DFT results

Ag3ZrBr2Cl6 (C2/m)
functional: r2SCAN+rVV10
unscreened plasma energy of the conduction electrons: 1.29 eV
lowest of the three principal unscreened plasma energies: 1.00 eV
lowest plasmon excitation energy: 0.94 eV
width of the transparent window on the high-energy side of the plasmon: 0.06 eV
fraction of incident sunlight absorbed by an opaque specimen: 86 %
light transmittance τ$_{v}$ of a 10 nm layer: 91 %

Zn$_{5}$Pd$_{4}$Sr$_{2}$ (Fmmm)
functional: r2SCAN meta-GGA
resistivity–mean free path product along the worst axis: 37.1 ×10⁻¹⁶ Ω m²

Sc2ZrCu3 (P4/mmm)
functional: r2SCAN meta-GGA
average volume of scandium atoms by Bader partitioning: 11.5 Å³
average volume of zirconium atoms by Bader partitioning: 16.1 Å³
average volume of copper atoms by Bader partitioning: 21.1 Å³

PtPd$_{2}$Ba$_{2}$ (Immm)
functional: r2SCAN meta-GGA
plasma energy: 1.52 eV
RMS Fermi velocity: 3.10 ×10⁵ m/s
ρ·λ: 81.5 ×10⁻¹⁶ Ω m²
lowest Drude plasma frequency: 1.38 eV
largest principal plasma frequency: 1.73 eV
product of resistivity and electron mean free path along the most favourable axis: 65.7 ×10⁻¹⁶ Ω m²